Simulation summary

The etch step (*O)3SiCl + HF(g) + NH3(g) → (*O)3SiF + HCl(g) + NH3(g) (HF replacing Cl, with NH3 as the proton's relay) on chlorine-covered α-cristobalite SiO2(101) at 4.9 Cl atoms/nm² (simulation box with 1.63 nm² in-plane area) was studied in RPBE//r2SCAN+rVV10 (remark: not checked against measurements), where its energy of co-adsorption of both molecules prior to reaction (exothermic negative) equals -0.25 eV and its ΔE (separated reactants → separated products) equals -0.59 eV.